Computed values

Q: What does r2SCAN+D4 give for Sb2AsSe2 (C2/m)?
A: The net moment is 0.00 μB/atom.

Q: What does r2SCAN+rVV10 give for Rb3SbTe3 (P2_13)?
A: The net moment is 0.00 μB/atom.

Q: What does DFT-r2SCAN give for PrAlO3 (Pbcm) (remark: 4f moments left out)?
A: The net moment is 0.00 μB/atom.

Q: What does DFT-r2SCAN give for P3N3F6 (Pnma)?
A: The net moment is 0.00 μB/atom.

Task: estimate the DFT-PBEsol result for rock-salt thorium mononitride.
Answer: net moment 0.00 μB/atom

Task: estimate the DFT-r2SCAN result for Bi2W4Se5S3Br3Cl3 (P3).
Answer: net moment 0.00 μB/atom

Task: estimate the DFT-r2SCAN result for HfTa (P4/nmm).
Answer: net moment 0.00 μB/atom

Task: estimate the r2SCAN+U result for Pb2ThO4 (R-3m).
Answer: net moment 0.00 μB/atom

Q: What does r2SCAN+rVV10 give for ZnGa2SnAs2P2 (C2)?
A: The net moment is 0.00 μB/atom.

Task: estimate the DFT-r2SCAN result for Sr7Mn6O18(O2) (Amm2).
Answer: net moment 0.00 μB/atom

Task: estimate the DFT-r2SCAN result for Cs2MgO2 (Ibam).
Answer: net moment 0.00 μB/atom

Task: estimate the DFT-r2SCAN result for TiRe24Ga4 (I-43m).
Answer: net moment 0.00 μB/atom

Q: What does DFT-PBEsol give for Ta2BS2 (R-3m)?
A: The net moment is 0.00 μB/atom.

Task: estimate the DFT-r2SCAN result for BaP10 (Cmc2_1).
Answer: net moment 0.00 μB/atom

Q: What does DFT-HSE06 give for Lu2Ti3O7S2 (Pbcm)?
A: The net moment is 0.00 μB/atom.

Task: estimate the DFT-HSE06 result for Y12Nb3MoO27N (P1).
Answer: net moment 0.00 μB/atom